Simulation summary

Crystal; System; Functional; Remark; ΔE_ads relative to the clean surface (positive = weaker adsorption) [eV]
Mo((CH3)3CN)2Cl2 adsorbed on Mo(110) precovered with 14.3 Al per nm²; surface cell area 1.75 nm²; r2SCAN+rVV10//rev-vdW-DF2; "the same calculation in rev-vdW-DF2 missed its lab check on clean surfaces; an adsorbed state may be short-lived; it may split as it lands; the clean surface was searched harder than the layer"; 3.15
Rh(acac)(cod) adsorbed on Rh(211) precovered with 11.2 B per nm²; 1.78 nm² cell, acac: acetylacetonate, cod: 1,5-cyclooctadiene; optB88-vdW//rev-vdW-DF2; "the same calculation in rev-vdW-DF2 missed its lab check on clean surfaces; the surface itself rearranges; the clean surface was searched harder than the layer; it binds differently on the clean surface"; 0.35
Ru(tmm)(CO)3 adsorbed on Ru(10-15) precovered with 11.8 H per nm²; 1.69 nm² cell, tmm: trimethylenemethane; rev-vdW-DF2; "this method missed its lab check on clean surfaces; a ligand is bound by another atom than usual; it may split as it lands"; 1.29
RuCp2 adsorbed on Al-terminated RuAl(100) precovered with 16.1 H per nm²; surface cell area 1.61 nm²; rev-vdW-DF2; "this method missed its lab check on clean surfaces; it binds differently on the clean surface"; -1.15
COOH on Ir(211) at an initial Cp coverage of 1.6 nm⁻²; surface cell area 1.82 nm²; optB88-vdW//rev-vdW-DF2; "the same calculation in rev-vdW-DF2 missed its lab check on clean surfaces; the clean surface's cell may differ in width"; -0.07
adsorbed Ni(CH₂CHCH₂)₂ on NiAl(110) (mixed Al/Ni termination, C₂H₅ precoverage 5.3 nm⁻²); surface cell area 0.94 nm²; RPBE//rev-vdW-DF2; "the same calculation in rev-vdW-DF2 missed its lab check on clean surfaces; the layer has a lower arrangement that the search missed; it binds differently on the clean surface"; -0.22
SiH₃N(CH₃)₂/C54-TiSi₂(111) (Si-terminated, Si precoverage 8.8 nm⁻²); surface cell area 1.36 nm²; RPBE//rev-vdW-DF2; "the same calculation in rev-vdW-DF2 missed its lab check on clean surfaces; an adsorbed state may be short-lived; it binds differently on the clean surface"; 0.21
Si₂Cl₆ on Mo₃Si(110) with Si termination and an O precoverage of 14.8 per nm²; surface cell area 1.35 nm²; r2SCAN+rVV10//rev-vdW-DF2; "the same calculation in rev-vdW-DF2 missed its lab check on clean surfaces; the surface itself rearranges; the layer rearranges into a lower form than its reference; the layer has a lower arrangement that the search missed; it binds differently on the clean surface"; 0.25
adsorbed Al(CH₃)₃ on CoAl(110) (mixed Al/Co termination, CO precoverage 6.6 nm⁻²); surface cell area 0.91 nm²; optB88-vdW//rev-vdW-DF2; "the same calculation in rev-vdW-DF2 missed its lab check on clean surfaces; an adsorbed state may be short-lived; it may split as it lands; it binds differently on the clean surface"; 0.46
SiHI₂ on iPr-amd-precovered Co/Si-terminated CoSi(100) (1.3 iPr-amd/nm²); 1.56 nm² cell, iPr-amd: N,N'-diisopropylacetamidinate; r2SCAN+rVV10//rev-vdW-DF2; "the same calculation in rev-vdW-DF2 missed its lab check on clean surfaces; a bond is so stretched that an adsorbate may be little more than its pieces; the slab's lower magnetic state isn't used; the clean surface's cell may differ in width"; 0.13
SiH₂I₂ on silicon-terminated CoSi₂(111) with a pre-existing 1,4-diisopropyl-1,4-diazabutadiene (iPr-DAD) coverage of 0.7 per nm²; 1.49 nm² cell, iPr-dad: 1,4-diisopropyl-1,4-diazabutadiene; rev-vdW-DF2; "this method missed its lab check on clean surfaces; the clean surface's cell may differ in width"; -0.13
adsorbed IrF₆ on IrAl(110) (mixed Al/Ir termination, CH₃ precoverage 6.8 nm⁻²); surface cell area 1.02 nm²; r2SCAN+rVV10//rev-vdW-DF2; "the same calculation in rev-vdW-DF2 missed its lab check on clean surfaces; an adsorbed state may be short-lived; the surface itself rearranges; it may split as it lands"; 0.25
AlI3 adsorbed on Al/Sc-terminated Al3Sc(111) precovered with 2.5 (MeCp) per nm²; surface cell area 2.03 nm²; RPBE//rev-vdW-DF2; "the same calculation in rev-vdW-DF2 missed its lab check on clean surfaces; the surface itself rearranges; it may split as it lands; may include a further rebuilding of the surface; the clean surface's cell may differ in width"; 1.70
SiH₃CH₃ adsorbed on Si-terminated MnP-structured RhSi(011) (b < a < c) precovered with 8.8 Cl nm⁻²; surface cell area 1.58 nm²; RPBE//rev-vdW-DF2; "the same calculation in rev-vdW-DF2 missed its lab check on clean surfaces; a pose with a barely broken bond is lower; an adsorbed state may be short-lived; it binds differently on the clean surface"; -0.03
Cu(P(CH3)3)(acac) adsorbed on Al-terminated θ-CuAl2(001) precovered with 8.2 O per nm²; 1.83 nm² cell, acac: acetylacetonate; optB88-vdW//rev-vdW-DF2; "the same calculation in rev-vdW-DF2 missed its lab check on clean surfaces; the surface itself rearranges; the layer rearranges into a lower form than its reference; it may split as it lands; a bond is so stretched that an adsorbate may be little more than its pieces; the search may have missed a lower arrangement of the layer; it binds differently on the clean surface"; 0.14
Ti(N(CH3)2) adsorbed on Al-terminated Al3Ti(110) precovered with 8.6 C per nm²; surface cell area 1.4 nm²; rev-vdW-DF2; "this method missed its lab check on clean surfaces; the surface itself rearranges; the layer rearranges into a lower form than its reference; the program warned about an electronic state; the layer has a lower arrangement that the search missed; may include a further rebuilding of the surface"; -2.02
AlCl3 adsorbed on Al-terminated γ-TiAl(110) precovered with 4.4 N(CH3)2 per nm²; surface cell area 1.37 nm²; RPBE//rev-vdW-DF2; "the same calculation in rev-vdW-DF2 missed its lab check on clean surfaces; the surface itself rearranges; the layer rearranges into a higher form than its reference, and a lower one may exist; it binds differently on the clean surface"; 1.75
SiH₂I₂ on Si-terminated NbSi₂(101̄2) with 3.9 preadsorbed N(CH₃)₂ per nm²; surface cell area 1.53 nm²; optB88-vdW//rev-vdW-DF2; "the same calculation in rev-vdW-DF2 missed its lab check on clean surfaces; an adsorbed state may be short-lived; it may split as it lands; an adsorbate has partly split; it binds differently on the clean surface"; 0.99
Ni(iPr-amd)2 adsorbed on Ni/Si-terminated NiSi(111) precovered with 3.9 CH3 per nm²; 1.54 nm² cell, iPr-amd: N,N'-diisopropylacetamidinate; optB88-vdW//rev-vdW-DF2; "the same calculation in rev-vdW-DF2 missed its lab check on clean surfaces; an adsorbed state may be short-lived; it binds differently on the clean surface"; 2.28